DFT results

t-phase HfO2 (P42/nmc) doped with 12.5% La on the cation sublattice and charge-balanced by 3.12% O-site vacancies, with neighbouring-site clustering of the dopants, relaxed lattice, Hf28La4O62 simulation cell by HSE06 on r2SCAN+rVV10 geometries (remark: not checked against measurements; the tetragonal cell is distorted, and is tetragonal only on average) => calculated band-gap energy (counting any defect levels) 5.67 eV
wurtzite Al0.75Sc0.25N with O on 6.25% of the anion sites and compensating vacancies on 2.08% of the cation sites, (0001) film at -1% biaxial strain, one quasi-random Al35Sc12N45O3 cell, uniform polarization reversal through the layered hexagonal structure by HSE06 on r2SCAN+rVV10 geometries => calculated band-gap energy (at the transition state) 3.08 eV
monoclinic (P21/c) Hf0.5Zr0.5O2 with Ca on 3.12% of the cation sites and Ta on 6.25% of the cation sites, stress-free, one quasi-random Zr15Hf14Ta2CaO64 cell by HSE06 on r2SCAN+rVV10 geometries (remark: not checked against measurements) => calculated band-gap energy (counting any defect levels) 5.22 eV
orthorhombic antipolar ZrO2 (space group No. 61, Pbca) containing barium on 3.12% and tungsten on 3.12% of its cation sites, zero external stress, random alloy modelled by one Zr30BaWO64 SQS by HSE06 on r2SCAN+rVV10 geometries (remark: not checked against measurements) => calculated band-gap energy (counting any defect levels) 3.59 eV
a bilayer of HfSSe (S-Hf-Se from the bottom) on ZrS2 in AbC BcA stacking, sites lettered from the bottom, anions in capitals, strained to a common lattice by LDA (remark: not checked against measurements) => calculated band-gap energy 0.15 eV
polar orthorhombic (Pca21) HfO2 with Gd on 6.25% of the cation sites and compensating vacancies on 1.56% of the O sites, clamped to the polar phase's (111) plane at +3% biaxial strain, in its own lowest orientation, one quasi-random Hf30Gd2O63 cell by r2SCAN+rVV10 (remark: not checked against measurements; 4f levels left out) => calculated band-gap energy (counting any defect levels) 3.94 eV
2D heterojunction of monolayer HfSe2 and polar α-In2Se3-structured monolayer Ga2Se3, 1×1/1×1 interface, polar sheet strained to commensurability, its P toward HfSe2, contact on its CN = 4 side by rev-vdW-DF2 (remark: not checked against measurements; rough, as the gap is nearly or fully closed; a negative gap means that bands overlap) => calculated band-gap energy 0.00 eV
orthorhombic antipolar ZrO2 (space group No. 61, Pbca) containing magnesium on 3.12% and tantalum on 6.25% of its cation sites, zero external stress, random alloy modelled by one Zr29Ta2MgO64 SQS by HSE06 on r2SCAN+rVV10 geometries (remark: not checked against measurements) => calculated band-gap energy (counting any defect levels) 5.17 eV
zinc blende AlN with In on 8.33% of the cation sites and Gd on 8.33% of the cation sites, stress-free, one quasi-random Al40In4Gd4N48 cell by r2SCAN (remark: the same calculation in HSE06 missed its lab check; 4f levels left out) => calculated band-gap energy (counting any defect levels) 3.35 eV
(Li, Y)-codoped w-ZnO with Li on 8.33% and Y on 8.33% of cation sites, zero external stress, random alloy modelled by one Zn40Li4Y4O48 SQS by PBEsol (remark: the same calculation in HSE06 missed its lab check) => calculated band-gap energy (counting any defect levels) 1.00 eV
(Sr, Nb) co-doped monoclinic HfO2 (P21/c) with 3.12% Sr and 6.25% Nb on the cation sites, zero external stress, random alloy modelled by one Hf29Nb2SrO64 SQS by LDA (remark: not checked against measurements) => calculated band-gap energy (counting any defect levels) 3.08 eV
rock salt AlN with Sr on 8.33% of the cation sites and Hf on 8.33% of the cation sites, stress-free, one quasi-random Al40Sr4Hf4N48 cell by HSE06 on r2SCAN+rVV10 geometries (remark: this method missed its lab check) => calculated band-gap energy (counting any defect levels) 3.58 eV
MgO in the rock-salt structure with Be occupying 8 of the 16 Mg sites in the cell, stress-free I41/a cell, most stable atomic arrangement found by DD-PBE0 on r2SCAN+rVV10 geometries (remark: not checked against measurements; the rock-salt cell is probably only metastable; the rock-salt cell is far from its ideal form) => calculated band-gap energy 8.24 eV
stack of two WSSe monolayers with opposing dipoles (S-W-Se/Se-W-S) in the AbA BcB arrangement, under -2% biaxial strain, stacking listed bottom to top, anions in uppercase by rev-vdW-DF2 (remark: not checked against measurements) => calculated band-gap energy 1.43 eV
Zn0.67Mg0.33O (wurtzite), Si content 4.17% of cation sites, compensating cation vacancies 4.17% of cation sites, zero external stress, random alloy modelled by one Zn28Mg16Si2O48 SQS by HSE06 on r2SCAN+rVV10 geometries (remark: this method missed its lab check) => calculated band-gap energy (counting any defect levels) 2.97 eV
non-polar orthorhombic (Pbcn) HfO2 with In on 6.25% of the cation sites and compensating vacancies on 1.56% of the O sites, clamped to the polar phase's (001) plane at -2% biaxial strain, in its own lowest orientation, one quasi-random Hf30In2O63 cell by r2SCAN (remark: not checked against measurements) => calculated band-gap energy (counting any defect levels) 3.74 eV
(Ca, Zr) co-doped layered hexagonal AlN with 8.33% Ca and 8.33% Zr on the cation sites, layers held flat, 0% biaxial strain relative to the wurtzite phase's (0001) plane, one Al40Ca4Zr4N48 SQS cell by r2SCAN+rVV10 (remark: the same calculation in HSE06 missed its lab check) => calculated band-gap energy (counting any defect levels) 1.93 eV
t-phase Hf0.25Zr0.75O2 (P42/nmc) with 12.5% La (cation-site basis) and 3.12% compensating O vacancies (O-site basis), zero external stress, random alloy modelled by one Zr21Hf7La4O62 SQS by r2SCAN (remark: not checked against measurements; the tetragonal cell is distorted, and is tetragonal only on average) => calculated band-gap energy (counting any defect levels) 4.32 eV
polar orthorhombic ZrO2 (space group 29) with cation-site Y at 12.5% and compensating O vacancies on 3.12% of the O sublattice, (001) film, 0% epitaxial strain, one Zr28Y4O62 SQS supercell by HSE06 on r2SCAN+rVV10 geometries (remark: not checked against measurements; a more distorted form of the stress-free polar phase is lower) => calculated band-gap energy (counting any defect levels) 4.96 eV
antipolar orthorhombic (Pbca) ZrO2 doped with 6.25 cat.% Er, charge-compensated by oxygen vacancies on 1.56% of the O sites, on a (111) polar-phase template at +2% epitaxial strain, in its own energetically favored orientation, one Zr30Er2O63 quasirandom configuration by PBEsol (remark: not checked against measurements; 4f levels left out) => calculated band-gap energy (counting any defect levels) 3.55 eV
monoclinic (P21/c) Hf0.5Zr0.5O2 with Ti on 12.5% of the cation sites, clamped to the polar phase's (111) plane at +2% biaxial strain, in its own lowest orientation, one quasi-random Hf14Zr14Ti4O64 cell by HSE06 on r2SCAN+rVV10 geometries (remark: not checked against measurements) => calculated band-gap energy (counting any defect levels) 4.76 eV
perovskite BaZrO3 supercell of 8 formula units with 1 Zr replaced by Y and another 1 by Ta, stress-free P4/m cell, most stable atomic arrangement found by LDA (remark: not checked against measurements) => calculated band-gap energy 2.81 eV
rutile TiO2 with 2 Sc for Ti and 1 O vacancy in 24 formula units, lowest arrangement found, stress-free, space group P1 by DD-PBE0 on r2SCAN+rVV10 geometries (remark: not checked against measurements) => calculated band-gap energy 3.35 eV
polar orthorhombic ZrO2 (space group 29) with cation-site Sc at 12.5% and compensating O vacancies on 3.12% of the O sublattice, (001) film biaxially strained by -2%, one Zr28Sc4O62 SQS, P reversal in 32 f.u., lowest path found, path unconstrained by HSE06 on r2SCAN+rVV10 geometries (remark: the polar phase is strongly distorted) => calculated band-gap energy (at the transition state) 5.33 eV
polar orthorhombic ZrO2 (space group Pca2_1) with 3.12% of the cations replaced by Si and 3.12% by Ti, zero stress, one Zr30SiTiO64 SQS supercell, coherent switching path through the t-phase by HSE06 on r2SCAN+rVV10 geometries (remark: the polar phase is strongly distorted) => calculated band-gap energy (at the transition state) 4.87 eV
yttrium- and tungsten-codoped Hf0.5Zr0.5O2, space group Pbcn (No. 60), cation-site fractions 6.25% Y and 3.12% W, zero external stress, random alloy modelled by one Zr15Hf14Y2WO64 SQS by HSE06 on r2SCAN+rVV10 geometries (remark: not checked against measurements) => calculated band-gap energy (counting any defect levels) 4.55 eV
non-polar orthorhombic (Pbcn) Hf0.5Zr0.5O2 with Sc on 12.5% of the cation sites and W on 6.25% of the cation sites, stress-free, one quasi-random Hf13Zr13Sc4W2O64 cell by HSE06 on r2SCAN+rVV10 geometries (remark: not checked against measurements) => calculated band-gap energy (counting any defect levels) 4.28 eV
vacancy-compensated Pbcn-HfO2 containing 12.5 at.% Al and 6.25 at.% Si on a cation basis with 3.12% of its O sites empty, zero external stress, random alloy modelled by one Hf26Al4Si2O62 SQS by HSE06 on r2SCAN+rVV10 geometries (remark: not checked against measurements) => calculated band-gap energy (counting any defect levels) 5.76 eV
polar orthorhombic ZrO2 (space group Pca2_1) with 3.12% of the cations replaced by Mg and 3.12% by W, zero external stress, random alloy modelled by one Zr30MgWO64 SQS by HSE06 on r2SCAN+rVV10 geometries (remark: not checked against measurements) => calculated band-gap energy (counting any defect levels) 3.88 eV
polar orthorhombic HfO2 (space group Pca2_1) with 3.12% of the cations replaced by La and 3.12% by P, fully relaxed, one Hf30LaPO64 SQS, lowest unconstrained polarization switching pathway found for 32 f.u. by HSE06 on r2SCAN+rVV10 geometries => calculated band-gap energy (at the transition state) 5.51 eV
orthorhombic antipolar HfO2 (space group No. 61, Pbca) containing silicon on 6.25% and tin on 6.25% of its cation sites, zero external stress, random alloy modelled by one Hf28Si2Sn2O64 SQS by LDA (remark: not checked against measurements) => calculated band-gap energy (counting any defect levels) 3.66 eV
sphalerite-type Zn0.67Mg0.33O with Ca occupying 8.33% of the cation sublattice, zero external stress, random alloy modelled by one Zn28Mg16Ca4O48 SQS by LDA (remark: the same calculation in HSE06 missed its lab check) => calculated band-gap energy (counting any defect levels) 1.71 eV